DFT results

Compound  Space group  Functional  Result
monoclinic NiCr2ZrO6  #7  r2SCAN+U  volume 10.1 Å³ per atom
monoclinic Sr2GeO4  #14  HSE06  theoretical band gap 5.52 eV